r²SCAN gives the (1 0 0) face of Al<sub>4</sub>InP<sub>5</sub> (I-4) (13.1 Å slab) an electron affinity of 4.31 eV.

B3PW91 gives an Ag<sub>Cu</sub> center in stannite SnHgCu<sub>2</sub>Se<sub>4</sub> (I-42m) (1 out of 8) a calculated widest band gap in the vicinity of the Fermi level of 0.484 eV and a calculated gap between the highest occupied and lowest unoccupied levels of 0.484 eV. In experiments on undoped SnHgCu2Se4 (tetragonal, I-42m), the band gap is 0.17 eV.

MACE-MPA-0 (machine-learned potential) gives SrAlSiH (P3m1) an enthalpy of formation of -0.47 eV per atom.

SevenNet-l3i5 (machine-learned potential) predicts that CuNi<sub>4</sub>Co<sub>3</sub> (P4mm) has a Voigt–Reuss–Hill shear modulus of 79.81 GPa, a Hill Young's modulus E<sub>H</sub> of 208.1 GPa, a C11 of 320.6 GPa, a C12 of 65.57 GPa, a C13 of 143.5 GPa and a C33 of 242.5 GPa.

HSE06 gives the (11-20) face of ZrKTe<sub>2</sub> (R3m) (8.1 Å slab) (remark: doubtful: it includes the strain energy of another functional's geometry) an E<sub>surf</sub> of 0.30 J/m^2.

r²SCAN+D3(BJ) gives the (1 0 1) face of WV<sub>8</sub> (I4/mmm) (5.7 Å slab) a DOS near E<sub>F</sub> (about ±0.2 eV) of 1.307 states/eV per atom.

r²SCAN+D3(BJ) gives a 2D sheet of AgScP<sub>2</sub>Se<sub>6</sub> (P-31c) (4-layer) a cleaving energy of 0.32 J/m^2.

EAM (force field) gives Al<sub>2</sub>AuTi<sub>3</sub> (Cmmm) a softest optical mode frequency at q = 0 (negative if unstable) of 97.87 1/cm.

WC gives TaRh2Zn (I4/mmm) a DOS near E<sub>F</sub> (about ±0.2 eV) of 0.315 states/eV per atom and an average electron speed at the Fermi level of 6.263 10⁵ m/s.

v2-sregTM gives the (1 0 0) face of CuSbSe (Pmn2<sub>1</sub>) (3.8 Å slab) an electron affinity of 4.37 eV.

r²SCAN+rVV10 predicts that a C<sub>N</sub> center (site 2 of 4) in GaSc<sub>7</sub>N<sub>8</sub> (C2/m) (1 out of 24) has a substitution energy of 4.25 eV.

WC gives the (0 0 1) face of TlK<sub>2</sub>Br<sub>3</sub> (Immm) (13.9 Å slab) (remark: doubtful: it includes the strain energy of another functional's geometry) an E<sub>surf</sub> of 0.20 J/m^2.